Formula & Case & Functional & Remark & Result \\
\hline
rock salt-type GaN:Be,Zr (8.33% Be, 8.33% Zr, relative to all cations) & stress-free, one quasi-random Ga40Be4Zr4N48 cell & r2SCAN meta-GGA & the same calculation in r2SCAN+rVV10 missed its lab check & ΔE relative to wurtzite 750.2 meV per formula unit \\
the aqueous cleavage of the Si-O bond of Si(OH)F2-OSiH3 (a cluster model of SiO2) by HF & 2 further explicit waters, etchant at 1 mol/L, associative path & ωB97M-V/C-PCM//B3LYP-D4 & this method missed its lab check & maximum Gibbs energy rise from the reactants or any minimum to a later transition state at 25 °C 47.9 kJ/mol; log₁₀(k$_{TST}$/s⁻¹) per bond (25 °C, [etchant] = 1 M) 4.4 \\